Calculated properties

[DFT-r2SCAN] CaCu6Ga2 (P4/mmm, no. 123): Ca 3d contribution to N(EF) in states per eV per Ca atom = 0.35, Cu 3d contribution to N(EF) in states per eV per Cu atom = 0.10, Ga 4s contribution to N(EF) in states per eV per Ga atom = 0.052, Ga 4p contribution to N(EF) in states per eV per Ga atom = 0.52
[DFT-r2SCAN] Rb2PaO4 (I4/mmm): site-projected magnetic moment of Pa = 0.11 μB
[r2SCAN+U] Fe2V2O7 (C2/m, no. 12): largest sphere-integrated spin magnetic moment = 3.45 μB
[DFT-r2SCAN] Mn6BP (C2): worst-axis ρ0λ = 65.4 ×10⁻¹⁶ Ω m²